At the DFT-r2SCAN level, monoclinic Ba2Cu5Si4(001) (C2/m) shows an adsorption energy of whole NH3 in r2SCAN of -0.68 eV.

According to DFT-r2SCAN, orthorhombic DyGa(010) (Cmcm) has an adsorption energy of whole NH3 in r2SCAN of -0.95 eV.

At the DFT-r2SCAN level, hexagonal InZr3N2(10-10) (P63/mmc) shows an adsorption energy of whole NH3 in r2SCAN of -0.96 eV.

According to DFT-r2SCAN, tetragonal VMo4Ge3(110) (I4/mcm) has an adsorption energy of whole NH3 in r2SCAN of -1.42 eV.

According to DFT-r2SCAN, the (010) surface of LaSn2 (Cmmm) has an adsorption energy of whole NH3 in r2SCAN of -0.74 eV.

At the DFT-r2SCAN level, orthorhombic KCu2Ga3(100) (Cmcm) shows an adsorption energy of whole NH3 in r2SCAN of -0.46 eV.

At the DFT-r2SCAN level, cubic Ti7MoN8(100) (Fm-3m) shows an adsorption energy of whole NH3 in r2SCAN of -1.00 eV.

At the DFT-r2SCAN level, orthorhombic Mg3AuCd2(100) (Cmmm) shows an adsorption energy of whole NH3 in r2SCAN of -0.88 eV.

At the DFT-r2SCAN level, the (001) surface of SmTiNi (P4/nmm) shows an adsorption energy of whole NH3 in r2SCAN of -0.72 eV.

At the DFT-r2SCAN level, Th6Mn23-type Hf6Co23(110) shows an adsorption energy of whole NH3 in r2SCAN of -1.42 eV.

According to DFT-r2SCAN, the (310) surface of perovskite KNiF3 (Pm-3m) has an adsorption energy of whole NH3 in r2SCAN of -1.16 eV.

According to DFT-r2SCAN, orthorhombic ZrB(010) (Cmcm) has an adsorption energy of whole NH3 in r2SCAN of -1.00 eV.

At the DFT-r2SCAN level, half-Heusler HfCoBi(110) (F-43m) shows an adsorption energy of whole NH3 in r2SCAN of -1.27 eV.

At the DFT-r2SCAN level, rhombohedral Ba6In5N(10-14) (R-3c) shows an adsorption energy of whole NH3 in r2SCAN of -0.69 eV.

According to DFT-r2SCAN, orthorhombic ZrMoMn(103) (Imma) has an adsorption energy of whole NH3 in r2SCAN of -1.17 eV.

According to DFT-r2SCAN, orthorhombic Y3Si5(001) (Fdd2) has an adsorption energy of whole NH3 in r2SCAN of -0.84 eV.

At the DFT-r2SCAN level, tetragonal TaP(103) (I41md) shows an adsorption energy of whole NH3 in r2SCAN of -1.28 eV.

According to DFT-r2SCAN, orthorhombic Rb2MnTe2(010) (Ibam) has an adsorption energy of whole NH3 in r2SCAN of -0.41 eV.

At the DFT-r2SCAN level, tetragonal La4Bi2O(001) (I4/mmm) shows an adsorption energy of whole NH3 in r2SCAN of -0.85 eV.

At the DFT-r2SCAN level, the (10-1) surface of MnCo4Sn6 (Cm) shows an adsorption energy of whole NH3 in r2SCAN of -0.99 eV.

According to DFT-r2SCAN, the (201) surface of LiSr2Ge2 (P4/mbm) has an adsorption energy of whole NH3 in r2SCAN of -0.71 eV.

At the DFT-r2SCAN level, monoclinic Eu2Zn2As3(10-1) (C2/m) shows an adsorption energy of whole NH3 in r2SCAN of -0.83 eV.

At the DFT-r2SCAN level, monoclinic Y3FeGe3(20-1) (C2/m) shows an adsorption energy of whole NH3 in r2SCAN of -0.99 eV.

At the DFT-r2SCAN level, trigonal Cu2InGaO4(10-10) (P-3m1) shows an adsorption energy of whole NH3 in r2SCAN of -1.03 eV.